Simulation summary

BaLaCa2Pt in P4/mmm; HSE06 hybrid DFT (remark: doubtful: it includes the strain energy of another functional's geometry); formation energy: -0.49 eV per atom
LaAuSi in P63/mmc, hexagonal; WC; formation energy: -0.85 eV per atom
RbBrF6 in R-3m; DFT-LDA; formation energy: -2.00 eV per atom
CsRbTlInTe2 in Pm; PBEsol+D3(BJ) (remark: doubtful: it includes the strain energy of another functional's geometry); formation energy: -0.53 eV per atom
B4P2AsSb in P3m1, trigonal; r2SCAN meta-GGA; formation energy: -0.06 eV per atom
MgY2Al7 in P-4m2; HSE06 hybrid DFT (remark: doubtful: it includes the strain energy of another functional's geometry); formation energy: -0.28 eV per atom
Cd2Sc3InO8 in R-3m; r2SCAN meta-GGA; formation energy: -2.75 eV per atom
MoSi2-type FeAl2 in I4/mmm, tetragonal; RPA@r2SCAN; formation energy: -0.32 eV per atom [measured: FeAl2 (P-1): formation enthalpy -18.9 kcal/mol (298 K)]
rammelsbergite (NiAs2); TM; formation energy: -0.29 eV per atom
Ga2IClBr4 in P1, triclinic; PET-OMat-S+D3(BJ) (machine-learned potential); formation energy: -1.03 eV per atom
P8Se3S in P1, triclinic; rVV10; formation energy: 0.00 eV per atom
Zr2Te4SeS in Pm, monoclinic; HSE06+D3(BJ); formation energy: -1.04 eV per atom
Hf3Se2Te4 in P-3m1, trigonal; optB88-vdW; formation energy: -1.13 eV per atom
Hf2TaTiN2 in Amm2, orthorhombic; r2SCAN+D3(BJ); formation energy: -1.32 eV per atom
Sc2HfZn6 in P6/mmm, hexagonal; HSE06 hybrid DFT (remark: doubtful: it includes the strain energy of another functional's geometry); formation energy: -0.31 eV per atom
Rb2K2BeP2 in R-3m, rhombohedral; PET-OMAD-S (machine-learned potential); formation energy: -0.35 eV per atom